Simulation summary

AlP:Ge (F-43m, [Ge] = 1.5×10²¹ cm⁻³, 6.25% of the P sublattice) (non-SOC calculation, ordered array of neutral impurities, host at its undoped r2SCAN lattice constants) was studied in TASK on r²SCAN geometries (remark: not checked against measurements; its carriers are neither clearly free nor bound; the valence band edge is ill-defined), where its theoretical mean energy of the Ge p level in the gap (above the valence band edge) equals 0.12 eV, its theoretical bottom of the Ge p level in the gap (above the valence band edge) equals -0.15 eV, its theoretical top of the Ge p level in the gap (above the valence band edge) equals 0.45 eV, its filling of the Ge p level in the gap equals 87 % and its share on Ge of the Ge p level in the gap equals 36 %.